Crystal & Space group & Functional & Bulk modulus [GPa] & measured \\
\hline
orthorhombic ZrTa$_2$Ru$_6$In$_3$ & No. 65 & PBEsol & 215 & - \\
hexagonal HfSiC$_2$ & No. 186 & PBEsol & 173 & - \\
trigonal InAl$_3$B$_2$P$_6$ & No. 156 & PBEsol & 92 & - \\
Pt2AgGa & P4/mmm & PBEsol & 191 & - \\
trigonal In$_4$Ga$_2$P$_3$As$_3$ & No. 156 & PBEsol & 64 & - \\
tetragonal Cs$_4$TlF$_5$ & No. 79 & PBEsol & 24 & - \\
trigonal Ga$_2$AlN$_2$P & No. 156 & PBEsol & 135 & - \\
tetragonal BeCdSi$_2$As$_4$ & No. 82 & PBEsol & 74 & - \\
cubic MgScPdIn & No. 216 & HSE06 & 82 & - \\
rhombohedral In$_3$AlAs$_3$Bi & No. 160 & PET-MAD-S 1.6 (machine-learned potential) & 52 & - \\
Na2HOCl & P21/m & MACE-MPA-0 (machine-learned potential) & 24 & - \\
tetragonal hafnium diphosphide & No. 129 & HSE06 & 142 & - \\
rhombohedral BaCu$_4$P$_2$ & No. 166 & PBEsol & 99 & - \\
tetragonal BaAgGe$_3$ & No. 107 & HSE06 & 59 & - \\
monoclinic CsRbTlInTe$_2$ & No. 6 & PBEsol & 14 & - \\
Pt2AgZn & Pmm2 & PBEsol & 189 & - \\
GeO2 & Ama2 & r²SCAN & 31 & GeO2 (amorphous): bulk modulus 23.9 GPa \\
cubic Cu$_3$ZnO$_4$ & No. 215 & PBEsol & 153 & - \\
chalcopyrite lithium selenogallate & - & PBEsol & 39 & - \\
AgCuAl6 & Fm-3m & r²SCAN & 100 & - \\
hexagonal VSTe & No. 187 & rVV10 & 40 & - \\
tetragonal ZrIrGa$_5$ & No. 123 & HSE06 & 123 & - \\
rhombohedral Ca$_2$LaTaO$_6$ & No. 148 & SevenNet-l3i5+D3(BJ) (machine-learned potential) & 124 & - \\
rhombohedral YAuSTe & No. 166 & PET-OMAD-S (machine-learned potential) & 66 & - \\